First-principles data

wurtzite GaN with Li on 2.08% of the cation sites and Si on 4.17% of the cation sites (stress-free, one quasi-random Ga45Si2LiN48 cell) was studied in r2SCAN+rVV10, where its mean in-plane Born effective charge of N (plane normal to c) equals -2.62 e and its mean Z*_33 of N (3 ∥ c) equals -2.75 e.
Within ωB97X-D3(BJ), gaseous SnCl3⁺ (singlet, cation of: tin trichloride) is found to have a Sn partial atomic charge (Hirshfeld) of 0.88 e and a Hirshfeld (stockholder) charge of each Cl atom of 0.04 e.
the (100) 180° DW in polar Pca21-phase HfO2 (with the tetragonal pattern reversed and the polar layers in register, at +1% biaxial strain across the polar axis) was studied in r²SCAN (remark: not checked against measurements), where its domain wall energy equals 334.9 mJ/m², its barrier for the whole wall to move one step with oxygen crossing the cation plane equals 22.2 mJ/m² and its change in polarisation across the wall, with O crossing the cation plane equals 141.5 μC cm⁻².
AlMe2Cl adsorbed on bare amorphous InGaZnO4 (coverage 0.86 per nm², reacted: split into AlCH3Cl (on O) and CH3 (on O), 1 Al-C bond opened) was studied in ωB97M-V//r2SCAN+rVV10 (remark: not checked against measurements; one small patch, and a learned potential made the glass; counts from the monomer, though the vapour can be largely dimers; other products may be lower), where its adsorption energy with surface reaction, referenced to the gas-phase molecule (exothermic negative) equals -3.84 eV.
Within transition-state theory on rev-vdW-DF2//r2SCAN+rVV10, the reaction [C5H7O2]* + Ru(tmm)(CO)3 → [C5H7O2]Ru(tmm)(CO)2* + CO (Ru(tmm)(CO)3 = tricarbonyl(trimethylenemethane)ruthenium) at a full inhibitor layer of acetylacetone (enol) (bound by Hacac + OH* → C5H7O2* + H2O; 2.8 per nm²), less one molecule per cell, on wurtzite CoO(0001) with 5.7 bridging OH per nm² (a model of native cobalt oxide) (surface cell area 1.40 nm², p = 10 Pa) (remark: not checked against measurements; a higher saddle may lie on the way; other bonds change too; this method nearly closes the oxide's gap; with estimated vibrations) is found to have a log₁₀ of the net reaction rate per surface site (s⁻¹) at 150 °C, side reactions ignored of -26.7, a log₁₀ of the net reaction rate per surface site (s⁻¹) at 250 °C, side reactions ignored of -21.8 and a log₁₀ of the net reaction rate per surface site (s⁻¹) at 350 °C, side reactions ignored of -18.4.
The reaction Hf(NMe2)4 → C8H23HfN4* + H* (by C-H scission; Hf(NMe2)4 = tetrakis(dimethylamido)hafnium) at a full inhibitor layer of 3-hexyne (bound by hexyne → C6H9* + ½ H2; 3.4 per nm²), less one molecule per cell, on Co(0001) (clean surface) (1.47 nm² of surface per supercell) was studied in rev-vdW-DF2//r2SCAN+rVV10 (remark: not checked against measurements), where its apparent activation energy relative to the separated reactants equals 0.21 eV, its barrier height measured from the adsorbed state equals 0.92 eV and its reaction energy to the adsorbed products, relative to the separated reactants equals -0.24 eV.
Within ωB97M-V/SMD//B3LYP-D4 with 12 explicit outer waters, aqueous [WOF3(OH)(H2O)] (octahedral, singlet) is found to have a Σq_IAO(outer H2O) of 0.31 e.
Within PBE0-D3(BJ), gaseous W(OEt)5 is found to have a permanent dipole moment of 1.22 D, an orbital energy of the HOMO of -4.63 eV, a theoretical HOMO-LUMO energy gap of 3.37 eV, a ZPVE of 925.8 kJ/mol, a molar entropy under standard conditions of pressure, 298 K of 679 J/(mol K) and a strongest IR band position (harmonic) of 1089 cm⁻¹.
the gas-phase ion-pair formation e⁻ + BMe2(CH2tBu) → BMe2⁺ + CH2tBu⁻ + e⁻ was studied in PBE0-D3(BJ)//ωB97X-D3(BJ) (remark: not checked against measurements), where its thermochemical threshold E_th(0 K) equals 10.20 eV.
A C atom (in C2H7NSi; bonded to 3 H and N; one of 2 alike) of the adsorbed product of the step O-SiH(NMe2)2* + H → O-SiH(NMe2)* + HNMe2 (earlier: SiH(NMe2)3 binds at O-H and loses NMe2 as HNMe2) on low-cristobalite SiO2 (101) facet terminated by single silanols at 4.9/nm² (θ = 0.61 nm⁻²) was studied in r2SCAN ΔSCF on r2SCAN+rVV10 geometries (remark: its lab check passed, but had no case like this; the product may have lower forms), where its C 1s XPS peak position on a binding-energy scale zeroed at the adsorbate-free surface's vacuum level and calibrated with one measured line equals 291.35 eV.
Within transition-state theory with Eckart tunneling on CCSD(T)//ωB97X-D3(BJ), the gas-phase abstraction reaction of H atoms with PtCl2(CO)2 to give PtCl(CO)2 and HCl (remark: not checked against measurements; in ωB97M-V at 300 °C it's limited by collisions, so only an upper bound; overstated, as the saddle lies below the reactants; strong spin-orbit coupling is left out; its basis overbinds saddles with such heavy atoms, so the barrier is probably too low) is found to have a log10 k at 100 °C (high-pressure limit, k in cm³ molecule⁻¹ s⁻¹) of -8.7, a log10 k at 200 °C (high-pressure limit, k in cm³ molecule⁻¹ s⁻¹) of -8.6, a log10 k at 300 °C (high-pressure limit, k in cm³ molecule⁻¹ s⁻¹) of -8.6 and a log10 k at 400 °C (high-pressure limit, k in cm³ molecule⁻¹ s⁻¹) of -8.5.
Within r2SCAN+rVV10//rev-vdW-DF2, AlCl-covered Cu(111) (slab area 0.9 × 10⁻¹⁴ cm² per cell) (remark: not checked against measurements; lies above a mixture of thinner and denser layers in rev-vdW-DF2) is found to have an average chemisorption or physisorption energy per adsorbate at 3.3 per nm², negative if bound of -2.74 eV, an average chemisorption or physisorption energy per adsorbate at 4.4 per nm², negative if bound of -2.73 eV and an average chemisorption or physisorption energy per adsorbate at 7.8 per nm², negative if bound of -2.81 eV.